Simulation summary

[PBE+U] Mg2MnTa2O8 in C2/c: V/N = 11.8 Å³ per atom